Calculated properties

tetragonal Zn8Al in I4/mmm was studied in r2SCAN, where its ε″ (interband, 0.5 eV) equals 84, its ε″ (interband, 0.75 eV) equals 43, its ε″ (interband, 1 eV) equals 29, its ε″ (interband, 1.25 eV) equals 17, its ε″ (interband, 1.5 eV) equals 16 and its ε″ (interband, 2 eV) equals 35.
Within r2SCAN, rhombohedral Mg2Au4ZnSn in R-3m is found to have an ε″ (interband, 0.5 eV) of 96, an ε″ (interband, 0.75 eV) of 59, an ε″ (interband, 1 eV) of 44, an ε″ (interband, 1.25 eV) of 54, an ε″ (interband, 1.5 eV) of 38 and an ε″ (interband, 2 eV) of 23.
Within r2SCAN, monoclinic Ca5LaS6 in C2/m is found to have an ε″ (interband, 3 eV) of 0.11 and an ε″ (interband, 5 eV) of 4.2.
CaLaCuAu in F-43m was studied in r2SCAN, where its ε″ (interband, 3 eV) equals 6.8 and its ε″ (interband, 5 eV) equals 9.2.
orthorhombic Ti3CP in Cmcm was studied in r2SCAN, where its ε″ (interband, 0.5 eV) equals 38, its ε″ (interband, 0.75 eV) equals 36, its ε″ (interband, 1 eV) equals 35, its ε″ (interband, 1.25 eV) equals 31, its ε″ (interband, 1.5 eV) equals 27 and its ε″ (interband, 2 eV) equals 19.
orthorhombic Nd3NiGa10 in Pmmm was studied in r2SCAN, where its ε″ (interband, 3 eV) equals 22 and its ε″ (interband, 5 eV) equals 9.3.
cubic YScZn4 in F-43m was studied in r2SCAN, where its ε″ (interband, 3 eV) equals 10 and its ε″ (interband, 5 eV) equals 11.
rhombohedral BaMgPdAu in R3m was studied in r2SCAN, where its ε″ (interband, 3 eV) equals 8.0 and its ε″ (interband, 5 eV) equals 3.1.
Within r2SCAN, orthorhombic Y6Rh2Sn in Immm is found to have an ε″ (interband, 0.5 eV) of 55, an ε″ (interband, 0.75 eV) of 42, an ε″ (interband, 1 eV) of 33, an ε″ (interband, 1.25 eV) of 28, an ε″ (interband, 1.5 eV) of 23 and an ε″ (interband, 2 eV) of 19.
Within r2SCAN, tetragonal Sc4RuRh in P4/mmm is found to have an ε″ (interband, 3 eV) of 12 and an ε″ (interband, 5 eV) of 9.8.
cubic ScWCr4 in F-43m was studied in r2SCAN, where its ε″ (interband, 0.5 eV) equals 17, its ε″ (interband, 0.75 eV) equals 22, its ε″ (interband, 1 eV) equals 26, its ε″ (interband, 1.25 eV) equals 35, its ε″ (interband, 1.5 eV) equals 48 and its ε″ (interband, 2 eV) equals 49.
Within r2SCAN, orthorhombic Mg3CuSn in Pmma is found to have an ε″ (interband, 3 eV) of 7.7 and an ε″ (interband, 5 eV) of 2.4.
Within r2SCAN, Ta3Cu3N in Fd-3m is found to have an ε″ (interband, 3 eV) of 13 and an ε″ (interband, 5 eV) of 9.0.
Within r2SCAN+rVV10, trigonal WMoTeSeS2 in P3m1 is found to have an ε″ (interband, 3 eV) of 14 and an ε″ (interband, 5 eV) of 14.
Within r2SCAN, cubic Sr2Ca6IrAu in Fm-3m is found to have an ε″ (interband, 0.5 eV) of 38, an ε″ (interband, 0.75 eV) of 43, an ε″ (interband, 1 eV) of 34, an ε″ (interband, 1.25 eV) of 17, an ε″ (interband, 1.5 eV) of 9.9 and an ε″ (interband, 2 eV) of 7.1.
Within r2SCAN, tetragonal ScMgCo4B4 in P4/mmm is found to have an ε″ (interband, 3 eV) of 13 and an ε″ (interband, 5 eV) of 10.
Within r2SCAN, tetragonal CoNiP in P4/nmm is found to have an ε″ (interband, 0.5 eV) of 21, an ε″ (interband, 0.75 eV) of 31, an ε″ (interband, 1 eV) of 40, an ε″ (interband, 1.25 eV) of 37, an ε″ (interband, 1.5 eV) of 29 and an ε″ (interband, 2 eV) of 20.
Within r2SCAN, YCuAl3 in I4mm is found to have an ε″ (interband, 0.5 eV) of 49, an ε″ (interband, 0.75 eV) of 40, an ε″ (interband, 1 eV) of 26, an ε″ (interband, 1.25 eV) of 34, an ε″ (interband, 1.5 eV) of 28 and an ε″ (interband, 2 eV) of 27.
Within r2SCAN, tetragonal ScHfCuZn in P4mm is found to have an ε″ (interband, 3 eV) of 11 and an ε″ (interband, 5 eV) of 9.5.
Within r2SCAN+rVV10, orthorhombic Ba3Sn4Bi4 in Immm is found to have an ε″ (interband, 0.5 eV) of 36, an ε″ (interband, 0.75 eV) of 25, an ε″ (interband, 1 eV) of 24, an ε″ (interband, 1.25 eV) of 23, an ε″ (interband, 1.5 eV) of 20 and an ε″ (interband, 2 eV) of 23.
MgNi4Al3 in P4/mmm was studied in r2SCAN, where its ε″ (interband, 0.5 eV) equals 75, its ε″ (interband, 0.75 eV) equals 25, its ε″ (interband, 1 eV) equals 11, its ε″ (interband, 1.25 eV) equals 9.2, its ε″ (interband, 1.5 eV) equals 7.6 and its ε″ (interband, 2 eV) equals 8.2.
Within r2SCAN, monoclinic Pt2Ag6Au in C2/m is found to have an ε″ (interband, 0.5 eV) of 79, an ε″ (interband, 0.75 eV) of 38, an ε″ (interband, 1 eV) of 21, an ε″ (interband, 1.25 eV) of 15, an ε″ (interband, 1.5 eV) of 14 and an ε″ (interband, 2 eV) of 12.
Zr4Ta3 in I4/mmm was studied in r2SCAN, where its ε″ (interband, 0.5 eV) equals 115, its ε″ (interband, 0.75 eV) equals 66, its ε″ (interband, 1 eV) equals 41, its ε″ (interband, 1.25 eV) equals 30, its ε″ (interband, 1.5 eV) equals 20 and its ε″ (interband, 2 eV) equals 12.
Sc2IrPt3Ge4 in P-4m2 was studied in r2SCAN, where its ε″ (interband, 0.5 eV) equals 32, its ε″ (interband, 0.75 eV) equals 26, its ε″ (interband, 1 eV) equals 19, its ε″ (interband, 1.25 eV) equals 23, its ε″ (interband, 1.5 eV) equals 26 and its ε″ (interband, 2 eV) equals 20.
Within r2SCAN, cubic BaNiGa in P213 is found to have an ε″ (interband, 3 eV) of 9.2 and an ε″ (interband, 5 eV) of 4.4.
Within r2SCAN, cubic Tb3Ni6Al2 in Im-3m is found to have an ε″ (interband, 3 eV) of 10 and an ε″ (interband, 5 eV) of 6.2.
orthorhombic Sr2NiPt in Amm2 was studied in r2SCAN, where its ε″ (interband, 3 eV) equals 8.2 and its ε″ (interband, 5 eV) equals 5.2.
Within r2SCAN, rhombohedral Zr2GaC in R3m is found to have an ε″ (interband, 3 eV) of 13 and an ε″ (interband, 5 eV) of 11.
Within r2SCAN, tetragonal Ta5Ni4As4 in I4/m is found to have an ε″ (interband, 3 eV) of 16 and an ε″ (interband, 5 eV) of 11.
Within r2SCAN+rVV10, rhombohedral Ba2PdSn in R3m is found to have an ε″ (interband, 0.5 eV) of 31, an ε″ (interband, 0.75 eV) of 22, an ε″ (interband, 1 eV) of 26, an ε″ (interband, 1.25 eV) of 20, an ε″ (interband, 1.5 eV) of 16 and an ε″ (interband, 2 eV) of 7.2.
Within r2SCAN, Ba3Pt4Zn4 in I-43m is found to have an ε″ (interband, 3 eV) of 13 and an ε″ (interband, 5 eV) of 4.1.
CaSnSb in P4/nmm was studied in r2SCAN+rVV10, where its ε″ (interband, 0.5 eV) equals 4.4, its ε″ (interband, 0.75 eV) equals 4.2, its ε″ (interband, 1 eV) equals 6.8, its ε″ (interband, 1.25 eV) equals 12, its ε″ (interband, 1.5 eV) equals 13 and its ε″ (interband, 2 eV) equals 10.